Computed values

Boltzmann equation in the hybrid HSE06 gives beta-silicon nitride a κC/(κP + κC) at 300 K (phonon BTE, HSE06) of 0.10 %, a ratio of maximum to minimum directional lattice thermal conductivity at 300 K from the Boltzmann transport equation with HSE06 of 2.36, a κL along the lowest-κ direction at 300 K (HSE06, BTE) of 137.84 W/m·K, an average phonon linewidth as a percentage of frequency at 300 K from a BTE calculation at the HSE06 level of 0.17 % and an average lattice thermal conductivity at 300 K (HSE06) of 200.27 W/m·K. In the lab, Si3N4 (P63/m) shows a thermal conductivity of 0.3 W/(cm K) (β, ceramic, 298 K, hot-pressed). Boltzmann equation in the hybrid HSE06 gives silver zinc tin sulfide (Ag2ZnSnS4) (I-4, #82) a κC/(κP + κC) at 300 K (phonon BTE, HSE06) of 6.77 %, a ratio of maximum to minimum directional lattice thermal conductivity at 300 K from the Boltzmann transport equation with HSE06 of 1.10, a κL along the lowest-κ direction at 300 K (HSE06, BTE) of 1.38 W/m·K, an average phonon linewidth as a percentage of frequency at 300 K from a BTE calculation at the HSE06 level of 3.36 % and an average lattice thermal conductivity at 300 K (HSE06) of 1.47 W/m·K. Boltzmann equation in the hybrid HSE06 gives grossite (calcium dialuminate) a κC/(κP + κC) at 300 K (phonon BTE, HSE06) of 7.15 %, a ratio of maximum to minimum directional lattice thermal conductivity at 300 K from the Boltzmann transport equation with HSE06 of 1.49, a κL along the lowest-κ direction at 300 K (HSE06, BTE) of 8.21 W/m·K, a mode-averaged phonon linewidth normalized by frequency at 300 K with the HSE06 hybrid functional of 1.2 % and an average lattice thermal conductivity at 300 K (HSE06) of 9.79 W/m·K. Boltzmann equation in the hybrid HSE06 predicts that ScY3O6 (Ia-3, #206) has a κC/(κP + κC) at 300 K (phonon BTE, HSE06) of 9.84 %, a ratio of maximum to minimum directional lattice thermal conductivity at 300 K from the Boltzmann transport equation with HSE06 of 1.00, a κL along the lowest-κ direction at 300 K (HSE06, BTE) of 8.34 W/m·K, an average phonon linewidth as a percentage of frequency at 300 K from a BTE calculation at the HSE06 level of 1.81 %, an average κL at 300 K (HSE06, BTE) of 8.34 W/m·K and an average lattice thermal conductivity at 300 K for a grain size of 20 nm (HSE06) of 3.05 W/m·K.